Calculated properties

HSE06 run on TiZrMgO5 [Cmc2_1, #36], at 8 GPa finished: calculated Eg = 5.1 eV
sX-LDA run on Mg2NaCsSb2 [P-3m1, #164], using the CsNaCd2Sb2 cell parameters finished: calculated Eg = 1.3 eV
r²SCAN run on Ga2Li2S3Se [C2, #5], [001]–[010] shear strain: +2.25% finished: nearest-neighbor distance averaged over all atoms = 2.333 angstrom, shortest bond length from Se to its first coordination sphere = 2.394 angstrom, distance from selenium to the furthest atom in its first coordination sphere = 2.544 angstrom
HSE06 run on Fe2Sb [P4/nmm, #129] finished: calculated Eg = 0.0 eV
PBEsol run on AuPt [P4/nmm, #129] finished: phonon-induced electrical resistivity parallel to the basal plane at 300 K = 9.314 μΩ-cm, c-axis ρe-ph at 300 K = 12.06 μΩ-cm, λep = 0.409, mean free path of electrons at 300 K = 11.72 nm [lab value: Au0.5Pt0.5 (alloy): resistivity = 43.5 μΩ cm (quenched single-phase solid solution, approximate maximum near 50% Au)]
r²SCAN run on AlZn2LiS4 [I-42m, #121] finished: reciprocal of the direction-averaged inverse hole effective mass = 0.739 m₀
AM05 run on Rb2SnF2Cl4 [C2/m] (remark: without LO-TO splitting) finished: top zone-centre optical mode = 509 cm-1
r²SCAN run on thortveitite (Sc2Si2O7) [C2/m, #12] finished: shortest bond length from Sc to its first coordination sphere = 2.093 angstrom, distance from scandium to the furthest atom in its first coordination sphere = 2.193 angstrom